Relaxed structures from a DFT study of Zn on Al's site next to a vacancy of Al in AlN (P63mc)

They can include metastable forms, forms that only their symmetry keeps from distorting, and reference structures, such as a clean host or a free molecule. Many lattices were held, and may come from another functional. Learned potentials proposed many of the starting structures, and made any amorphous part.

A supercell with the defect (78 Al, 80 N and 1 Zn atoms, charge -1, net moment 1 μB), relaxed in HSE06:
159
Lattice="-12.4285 0 0 6.2142 -5.3817 9.9579 -1.5536 13.4542 0" pbc="T T T"
Al -12.476 1.809 0.036
Al -9.276 1.813 0.032
Al -10.874 4.476 0.001
Al -12.427 7.16 0.003
Al -9.317 7.164 0.002
Al -10.887 9.815 0.033
Al -1.549 9.806 0.045
Al -7.771 9.867 0
Al -4.653 9.871 0
Al -9.29 12.586 0.036
Al -6.217 12.56 0.005
Al -3.15 12.59 0.046
N -7.763 -0.893 1.914
N -4.666 -0.896 1.905
N -1.574 -0.882 1.933
N -9.313 1.798 1.911
N -6.217 1.791 1.896
N -3.112 1.797 1.902
N -0.009 1.8 1.917
N -10.876 4.48 1.897
N -7.766 4.485 1.895
N -4.662 4.481 1.892
N -1.555 4.483 1.899
N -9.319 7.171 1.897
N -6.214 7.175 1.895
N -3.109 7.167 1.898
N 0.002 7.168 1.902
N -1.551 9.838 1.932
N -10.876 9.855 1.912
N -7.769 9.868 1.897
N -4.659 9.868 1.902
N -10.874 -0.896 2.034
Al -10.876 0.87 2.48
Al -7.77 0.897 2.507
Al -4.663 0.898 2.493
Al -1.557 0.902 2.51
Al -9.321 3.59 2.495
Al -6.215 3.585 2.485
Al -3.109 3.589 2.489
Al 0.001 3.591 2.499
Al -10.873 6.274 2.491
Al -7.766 6.278 2.496
Al -4.662 6.274 2.484
Al -1.553 6.277 2.49
Al -9.32 8.967 2.492
Al -6.214 8.971 2.483
Al -3.11 8.963 2.495
Al 0.003 8.962 2.512
Al -10.901 11.671 2.48
Al -7.77 11.66 2.497
Al -4.665 11.661 2.5
Al -1.536 11.669 2.461
N -9.303 -1.805 4.402
N -6.212 -1.79 4.393
N -3.114 -1.791 4.395
N -0.019 -1.806 4.396
N -7.767 0.9 4.401
N -4.661 0.897 4.393
N -1.555 0.904 4.405
N 1.552 0.921 4.402
N -9.325 3.591 4.383
N -6.209 3.581 4.373
N -3.104 3.587 4.388
N -0.002 3.595 4.397
N -7.765 6.278 4.386
N -4.655 6.271 4.376
N -1.55 6.277 4.387
N 1.551 6.274 4.38
N -9.319 8.971 4.378
N -6.215 8.978 4.376
N -3.111 8.963 4.391
N 0.004 8.963 4.407
Al 1.551 -0.898 4.926
Al -7.769 -0.899 4.984
Al -4.662 -0.898 4.984
Al -1.553 -0.9 4.976
Al -9.325 1.801 4.987
Al -6.214 1.796 4.987
Al -3.109 1.795 4.984
Al 0.004 1.8 4.984
Al -7.766 4.479 4.992
Al -4.665 4.479 4.968
Al -1.555 4.486 4.983
Al 1.559 4.488 4.986
Al -9.323 7.177 4.993
Al -6.209 7.178 4.976
Al -3.105 7.171 4.972
Al 0.006 7.169 4.989
Al -7.773 9.865 4.97
Al -4.66 9.868 4.972
Al -1.556 9.865 4.977
Al 1.562 9.865 4.988
N -7.762 4.366 6.842
N -9.416 7.236 6.843
N -6.107 7.237 6.835
N -6.221 -3.583 6.865
N -3.09 -3.569 6.865
N 0 -3.592 6.881
N 3.099 -3.573 6.888
N -7.765 -0.896 6.885
N -4.658 -0.903 6.886
N -1.553 -0.89 6.88
N 1.547 -0.896 6.858
N -6.2 1.774 6.885
N -3.108 1.792 6.884
N -0.004 1.8 6.886
N 3.099 1.779 6.886
N -4.66 4.473 6.863
N -1.557 4.482 6.886
N 1.555 4.484 6.887
N -3.086 7.175 6.864
N -0.013 7.169 6.885
Al -4.657 6.283 7.413
Al -6.205 8.971 7.414
Al -6.217 -1.799 7.467
Al -3.1 -1.792 7.467
Al 0.003 -1.793 7.451
Al 3.098 -1.785 7.454
Al -7.768 0.9 7.465
Al -4.657 0.889 7.472
Al -1.552 0.9 7.465
Al 1.549 0.89 7.455
Al -6.221 3.58 7.463
Al -3.113 3.588 7.469
Al 0.004 3.593 7.472
Al 3.12 3.585 7.468
Zn -7.734 6.295 7.48
Al -1.554 6.279 7.47
Al 1.562 6.29 7.468
Al -3.108 8.965 7.457
Al 0.003 8.966 7.462
Al 3.1 8.966 7.464
N -4.661 -4.233 9.292
N -4.448 6.152 9.291
N -1.549 -4.482 9.366
N 1.551 -4.484 9.369
N 4.647 -4.473 9.378
N -6.223 -1.787 9.371
N -3.096 -1.784 9.37
N 0 -1.793 9.361
N 3.102 -1.787 9.364
N -4.657 0.887 9.373
N -1.55 0.899 9.366
N 1.547 0.892 9.363
N 4.659 0.895 9.37
N -6.211 3.567 9.375
N -3.105 3.574 9.371
N 0 3.592 9.373
N 3.099 3.568 9.376
N 4.455 6.157 9.427
N -1.55 6.28 9.374
N 1.537 6.283 9.377
Al 0.005 -3.583 9.953
Al 3.097 -3.578 9.957
Al -1.544 -0.89 9.956
Al 1.55 -0.897 9.951
Al 4.652 -0.893 9.956
Al 0.002 1.797 9.954
Al 3.099 1.783 9.954
